DFT results

* hexagonal GaTe, In-on-Ga substitution, 1-in-16 replacement: rVV10 DOS within ~0.4 eV of E_F 0.044 states/eV per atom
* rock-salt CrN (Fm-3m), Li substituting for Cr, 1 in 16: GGA-PBEsol (remark: not the ground state) DOS within ~0.4 eV of E_F 0.954 states/eV per atom, spin polarisation in the vicinity of the Fermi level 49.24 %, total spin moment m_s of the cell 26.22 μ_B, maximum site-projected spin moment 1.638 μ_B
* Pt₅S₂Se₃Te₅ (P3m1), P-on-Te substitution (site 4 of 5), 1-in-15 replacement: rVV10 DOS within ~0.4 eV of E_F 0.339 states/eV per atom
* Fe5Co3B4 (Amm2), Mn substituting for Fe (next to 4 B, 5 Co and 6 Fe), 1 in 15: r²SCAN DOS within ~0.4 eV of E_F 0.560 states/eV per atom, spin polarisation in the vicinity of the Fermi level -52.13 %, total spin moment m_s of the cell 47.53 μ_B, maximum site-projected spin moment 2.743 μ_B
* BaGa (I4/mmm), neutral Ba-site vacancy (12-fold site), 64-atom supercell: GGA-PBEsol DOS within ~0.4 eV of E_F 0.730 states/eV per atom
* ZrPdAg (P4/nmm), W-on-Zr substitution, 1-in-8 replacement: r2SCAN+SOC DOS within ~0.4 eV of E_F 0.448 states/eV per atom
* MgTi2Pd9 (P4/mmm), neutral Mg-on-Pd antisite (site 4 of 4), 48-atom cell: TASK DOS within ~0.4 eV of E_F 0.399 states/eV per atom
* KNa₂NiO₂ (I4/mmm), neutral K-site vacancy, 30-atom supercell: HSE DOS within ~0.4 eV of E_F 0.029 states/eV per atom, spin polarisation in the vicinity of the Fermi level -99.32 %, total spin moment m_s of the cell 6 μ_B, maximum site-projected spin moment 1.448 μ_B
* Sn₃Ge₇Si₂ (C2), neutral Sn-site vacancy (next to 3 Ge and 1 Sn), 36-atom supercell: HSE DOS within ~0.4 eV of E_F 0.143 states/eV per atom
* La₂Ir₂Cu (C2/m), Hf-on-La substitution, 1-in-12 replacement: GGA-PBEsol (remark: doubtful: it relaxed to a cell whose proportions differ from the given one's by over 8%) DOS within ~0.4 eV of E_F 0.638 states/eV per atom
* Al₄Hf₂NbC₆ (R3̄m), Zr-on-Hf substitution, 1-in-8 replacement: BEEF-vdW DOS within ~0.4 eV of E_F 0.190 states/eV per atom
* V₂W₆Sn (Immm): r²SCAN DOS within ~0.4 eV of E_F 0.686 states/eV per atom, formation energy referenced to the I4/mmm phases of V₈Sn and W₈Sn 16.15 meV atom⁻¹
* (100) Y₃GeC surface (Cmcm), 3.7 Å thick film: mBEEF DOS within ~0.4 eV of E_F 0.770 states/eV per atom
* Ag₃SiTe₄ (I4̄2m), Ga-on-Si substitution, 1-in-5 replacement: GGA-PBEsol DOS within ~0.4 eV of E_F 0.481 states/eV per atom
* AlB2-type ScB₂, Pb-on-Sc substitution, 6.25% Pb-doped: r2SCAN+SOC DOS within ~0.4 eV of E_F 0.265 states/eV per atom
* Ti₃Co (Cmcm), neutral O in an interstitial position, 24-atom supercell: HSE DOS within ~0.4 eV of E_F 0.694 states/eV per atom
* Ba2HfNbO6 (I4/mmm), F substituting for O, 1 in 18: GGA-PBEsol DOS within ~0.4 eV of E_F 0.280 states/eV per atom
* Cu5SbAs2Se8 (P1), far pair: LDA DOS within ~0.4 eV of E_F 0.445 states/eV per atom
* VMo₃ (Fm3̄m), Ti-on-vanadium substitution, 1-in-8 replacement: HISS DOS within ~0.4 eV of E_F 0.401 states/eV per atom
* InGaSb₂ (R3m), Pb-on-In substitution (site 2 of 2), 1-in-8 replacement: r²SCAN DOS within ~0.4 eV of E_F 0.119 states/eV per atom
* TaVSi₂As₂ (P4mm), neutral Ta antisite on the As site (next to 4 As, 4 Ta and 1 V), 24-atom supercell: LAK DOS within ~0.4 eV of E_F 0.271 states/eV per atom
* Ta₂IrAl₃ (P6₃/mmc), neutral Ir antisite on the Al site, 36-atom supercell: r2SCAN+SOC DOS within ~0.4 eV of E_F 0.520 states/eV per atom
* Ag₅Al₃ (P4̄m2), neutral Ag-site vacancy (site 1 of 4), 32-atom supercell: OFR2 DOS within ~0.4 eV of E_F 0.273 states/eV per atom
* Au2InAl3 (P-4m2), Mg substituting for In, 1 in 4: LDA DOS within ~0.4 eV of E_F 0.304 states/eV per atom
* Ca₂Ir₄ZnGa₃ (P4̄m2), neutral Ga-site vacancy (4-fold site), 30-atom supercell: HSE03 DOS within ~0.4 eV of E_F 0.442 states/eV per atom
* Zr2Ag2Si3Ge (P-4m2): SOGGA DOS within ~0.4 eV of E_F 0.403 states/eV per atom
* VIrAl₂ (Fm3̄m): MS1 DOS within ~0.4 eV of E_F 0.450 states/eV per atom, spin polarisation in the vicinity of the Fermi level 45.67 %, maximum site-projected spin moment 2.342 μ_B
* Mg₂LaSi₂ (I4/mmm), As-on-Si substitution, 10% As-doped: GGA-PBEsol DOS within ~0.4 eV of E_F 0.418 states/eV per atom
* Cr2GaSe4 (Fd-3m), neutral Ga-on-Se antisite, 28-atom cell: r2SCAN+rVV10 DOS within ~0.4 eV of E_F 0.309 states/eV per atom, spin polarisation in the vicinity of the Fermi level 53.13 %, total spin moment m_s of the cell 28.17 μ_B, maximum site-projected spin moment 3.435 μ_B
* ZrCu₉Zn₂ (C2/m), neutral Zn antisite on the Cu site (site 3 of 3), 36-atom supercell: r²SCAN DOS within ~0.4 eV of E_F 0.450 states/eV per atom
* In₃As₂Sb (P3̄m1), neutral In-site vacancy (next to 6 As), 24-atom supercell: r²SCAN DOS within ~0.4 eV of E_F 0.469 states/eV per atom
* FrRbO4 (C2/m), Cl substituting for O (site 1 of 2), 1 in 16: GGA-PBEsol DOS within ~0.4 eV of E_F 1.264 states/eV per atom